As2 Ca1 Cr1 O7 (P21/c, monoclinic); r²SCAN+U; conduction-band density-of-states effective mass: 0.52 m₀; conduction band effective density of states N_c at 300 K: 9.4e+18 per cm³; spacing of the two lowest conduction bands in the spin channel of the CBM: 0.69 eV; hole effective mass: 17 m₀; valence band DOS mass: 10 m₀; 300 K effective density of valence-band states N_V: 8.5e+20 per cm³